Simulation summary

r2SCAN ΔSCF on r2SCAN+rVV10 geometries gives a surface Mo atom (bonded to 10 Mo, and to Ru of the adsorbate; 0.1 Å above the adsorbate-free surface's top heavy atom; one of 4 alike) beside the adsorbed product of the step RuCp2 → Ru(C5H5)* + C5H5* on bare Mo(110) (coverage 0.89 per nm²) (remark: its lab check passed, but had no case like this; the product may have lower forms) a BE(Mo 3d5/2) relative to the Fermi edge with single-line experimental calibration of 227.80 eV, a Mo 3d5/2 chemical shift referenced to the substrate's own Mo 3d5/2 line of -0.09 eV, a Mo 3d5/2 initial-state shift vs. the substrate line of -0.10 eV and a final-state (screening) contribution to the Mo 3d5/2 binding energy shift from the substrate line of 0.01 eV.